Calculated properties

According to r2SCAN+rVV10, tetragonal K2GaAlTe4 (#121) has a formation energy of -0.9 eV per atom.
According to PBEsol, orthorhombic Na2TaAs2 (#72) has a formation energy of -0.3 eV per atom.
At the r²SCAN level, monoclinic B3CN3 (#9) shows a formation energy of -1.1 eV per atom.
At the r2SCANh level, monoclinic NiGe(OH)6 (#4) shows a formation energy of -1.3 eV per atom.
At the r2SCAN+rVV10 level, trigonal CdSnI4 (#164) shows a formation energy of -0.6 eV per atom.
At the r2SCAN+rVV10 level, hexagonal Sr2PtZn (#194) shows a formation energy of -0.6 eV per atom.
According to r²SCAN, Ce2ZrO6 (Ccce) has a formation energy of -3.7 eV per atom.
According to r2SCAN+rVV10, BaAc9ON8H (P4/mmm) has a formation energy of -1.4 eV per atom.
At the r²SCAN level, cubic pyrochlore Sc2Ge2O7 shows a formation energy of -2.8 eV per atom.
At the r2SCAN+rVV10 level, hexagonal CsBe5Hf6AsTe6 (#189) shows a formation energy of -0.7 eV per atom.
According to r²SCAN, BaCo2Si2 (P21/c) has a formation energy of -0.4 eV per atom.
According to r²SCAN, trigonal HgAs2O6 (#162) has a formation energy of -1.1 eV per atom.
According to r²SCAN, orthorhombic MoPt3 (#59) has a formation energy of -0.3 eV per atom.
According to r2SCAN+U, rhombohedral Cu3TiNb3O11 (#167) has a formation energy of -2.4 eV per atom.
At the r2SCAN+rVV10 level, orthorhombic HgZn3S4 (#31) shows a formation energy of -0.8 eV per atom.
At the r2SCAN+rVV10 level, monoclinic Ta2SiTe4 (#14) shows a formation energy of -0.5 eV per atom.